Computed values

We ran optB88-vdW//rev-vdW-DF2 on the reaction cyclo[C(CH2)CHCHCHCH]* → cyclo[C(CH)CHCHCHCH]* + H* on Ru(0001) (remark: the same calculation in rev-vdW-DF2 missed its lab check) and found that its forward barrier Ea,fwd, referenced to the adsorbed reactant is 0.84 eV and its apparent activation energy relative to the gas-phase reactant is -2.77 eV.